Calculated properties

## trigonal TiTa2Ru6Al3 (P-3m1)
r²SCAN results
ΔEf: -0.84 eV/atom

## HfSnS4 (Pmc21)
PET-OMAD-S+D3(BJ) (machine-learned potential) results
ΔEf: -1.10 eV/atom

## weberite Ca2Sb2O7
r²SCAN results
ΔEf: -2.42 eV/atom

## orthorhombic Zr2V3IrGa2 (Imm2)
mBEEF results
remark: doubtful: it includes the strain energy of another functional's geometry
ΔEf: -0.27 eV/atom

## rhombohedral Ir4BiSb3Se4 (R3)
PBEsol results
ΔEf: -0.43 eV/atom

## trigonal GeGaSbSe (P3m1), two-dimensional (2D) nanosheet, 1L
MS1 results
remark: doubtful: it includes the strain energy of another functional's geometry
ΔEf: -0.20 eV/atom

## tetragonal Zr2Nb (P4/nmm)
HSE06 results
remark: doubtful: it includes the strain energy of another functional's geometry
ΔEf: 0.09 eV/atom

## tetragonal Ti6CON (P4_2nm)
HSE06 results
ΔEf: -1.39 eV/atom

## tetragonal In2Ga3AlSb6 (P-4m2)
HSE06 results
ΔEf: -0.23 eV/atom

## hexagonal Mo4Co3 (P6/mmm)
SOGGA results
ΔEf: -0.02 eV/atom

## Pd3CuIn2 (P4/mmm)
PET-MAD-S 1.6 (machine-learned potential) results
ΔEf: -0.44 eV/atom

## Zr4Ag3AuZn8 (Imm2)
r²SCAN results
ΔEf: -0.26 eV/atom

## monoclinic La3PtCu (C2/m)
r2SCAN+D3(BJ)-ATM results
ΔEf: -0.54 eV/atom

## orthorhombic Rh6CuAl5 (Cmmm)
SOGGA results
remark: doubtful: it includes the strain energy of another functional's geometry
ΔEf: -0.93 eV/atom

## orthorhombic Al5N2PAs2 (Imm2)
OFR2 results
remark: doubtful: it includes the strain energy of another functional's geometry
ΔEf: -0.71 eV/atom

## YZrN2 (P4/mmm)
PET-OMat-S (machine-learned potential) results
ΔEf: -1.78 eV/atom

## tetragonal Al5NP4 (I-4)
LDA results
remark: doubtful: it includes the strain energy of another functional's geometry
ΔEf: -0.74 eV/atom

## orthorhombic Ba2CdSb2 (Cmc2_1)
MACE-MPA-0 (machine-learned potential) results
ΔEf: -0.86 eV/atom

## Bi2Se2Te (Immm)
OFR2 results
remark: doubtful: it includes the strain energy of another functional's geometry
ΔEf: -0.27 eV/atom
measured: Bi2Se2Te (R-3m): formation enthalpy -128 kJ/mol, or -0.265 eV/atom

## tetragonal SrB2C2 (P4/mbm)
r2SCAN-L results
remark: doubtful: it includes the strain energy of another functional's geometry
ΔEf: -0.40 eV/atom

## Mg2Pd5Ag2Au3 (C2/m)
SevenNet-l3i5 (machine-learned potential) results
ΔEf: -0.36 eV/atom

## rhombohedral SnBi2PbO6 (R3)
MACE-MPA-0+D3(BJ) (machine-learned potential) results
ΔEf: -1.51 eV/atom

## monoclinic Ti2Pd3Au4 (C2/m)
HSE06 results
ΔEf: -0.51 eV/atom

## tetragonal SrAg2GeSi (I4mm)
vdW-DF2 results
remark: doubtful: it includes the strain energy of another functional's geometry
ΔEf: -0.18 eV/atom

## monoclinic AsP (C2/m), two-dimensional (2D) nanosheet, 1L
mBEEF results
remark: doubtful: it includes the strain energy of another functional's geometry
ΔEf: 0.02 eV/atom

## MgZn4Cd3S2Se2Te4 (P1)
HSE06 results
ΔEf: -0.76 eV/atom

## orthorhombic CuAg3TiTe4 (I222)
SCAN results
remark: doubtful: it includes the strain energy of another functional's geometry
ΔEf: -0.31 eV/atom

## orthorhombic Y2Zn8InGa (Immm)
PBEsol results
ΔEf: -0.29 eV/atom

## LaNiSb (P63/mmc)
r²SCAN results
ΔEf: -0.97 eV/atom

## trigonal SrBeSbH (P3m1)
r2SCAN+D3(BJ)-ATM results
ΔEf: -0.75 eV/atom

## CaTa2NbO8 (Cm)
PBEsol results
ΔEf: -2.83 eV/atom

## orthorhombic AgCuAl2Se4 (Amm2)
PET-MAD-S 1.6 (machine-learned potential) results
ΔEf: -0.71 eV/atom